## Co6NiTi (Fm-3m)
PBEsol+SOC results
density of states within about 0.4 eV of the Fermi level: 1.204 states/eV per atom
largest spin moment on one atom: 1.376 μB
largest orbital moment on one atom, in size: 0.070 μB

## Ru2YBP (Cmcm)
LDA results
density of states within about 0.4 eV of the Fermi level: 0.548 states/eV per atom

## Ti2Hf2C3N (R-3m)
HSE06 results
density of states within about 0.4 eV of the Fermi level: 0.179 states/eV per atom

## Ba3Sr3Ca8 (P-1), neutral Ba vacancy (next to 2 Ba, 6 Ca and 4 Sr), 28-atom cell
SCAN+rVV10 results
density of states within about 0.4 eV of the Fermi level: 1.301 states/eV per atom

## RuMoWV (F-43m), Ti_V, 1 out of 8
GGA-PBEsol results
density of states within about 0.4 eV of the Fermi level: 0.942 states/eV per atom

## Ta5BGe3 (P63/mcm)
BEEF-vdW results
density of states within about 0.4 eV of the Fermi level: 0.430 states/eV per atom

## Pb3Ca5 (P63/mcm), Ag_Pb, 1 out of 12
GGA-PBEsol results
density of states within about 0.4 eV of the Fermi level: 0.604 states/eV per atom

## InNb5 (P4/mmm), V_Nb⁰ (next to 14 Nb), calculated in a cell of 24 atoms
HSE06 results
density of states within about 0.4 eV of the Fermi level: 0.726 states/eV per atom

## TaW2MoAs6 (Cm), neutral W vacancy (6-fold site), 30-atom cell
r²SCAN results
density of states within about 0.4 eV of the Fermi level: 0.388 states/eV per atom

## L12 Cu3Au (Pm-3m)
LDA results
density of states within about 0.4 eV of the Fermi level: 0.293 states/eV per atom

## WZr2Ge2 (P4/mbm)
r²SCAN results
density of states within about 0.4 eV of the Fermi level: 0.324 states/eV per atom

## Al2Mn (Cmcm)
GGA-PBEsol results
remark: not the ground state
density of states within about 0.4 eV of the Fermi level: 0.537 states/eV per atom
spin polarisation near the Fermi level: -30.87 %
largest spin moment on one atom: 1.807 μB

## Co6BSi2 (P-62m)
GGA-PBEsol results
density of states within about 0.4 eV of the Fermi level: 1.079 states/eV per atom
spin polarisation near the Fermi level: -39.99 %
largest spin moment on one atom: 0.894 μB
magnetocrystalline anisotropy (positive for an easy axis): -0.008 meV/atom
magnetocrystalline anisotropy per volume (positive for an easy axis): -0.135 MJ/m³
orbital moment of the most magnetic element: 0.030 μB

## WHfSi (Pnma), Ru_Hf, 1 out of 8
HSE06 results
density of states within about 0.4 eV of the Fermi level: 0.293 states/eV per atom

## GaMnCu2Se4 (I-42m), Si_Ga, 1 out of 4
r²SCAN results
density of states within about 0.4 eV of the Fermi level: 0.338 states/eV per atom
spin polarisation near the Fermi level: 62.12 %
net spin moment of the cell: 17 μB
largest spin moment on one atom: 4.198 μB

## Al4Ga8AsPSb10 (Cm)
r²SCAN results
density of states within about 0.4 eV of the Fermi level: 0.050 states/eV per atom
energy of mixing from Ga4Al2AsSb5 and Ga4Al2PSb5 in the P3m1 structure: -0.347 meV/atom